Simulation summary

W4TaN5 (P-6m2)
functional: r²SCAN-L
atomic volume: 10.5 Å3/atom

HgZn5S3Se3 (P3m1)
functional: WC
E_form: -0.61 eV per atom

Ga2AlAsSb2 (I-4m2)
functional: HSE06
atomic volume: 21.6 Å3/atom

T′-La2CuO4 (I4/mmm), -0.75% biaxial strain in the (100) plane
functional: HISS
lowest zone-center optical phonon frequency (negative if imaginary): 131.7 cm⁻¹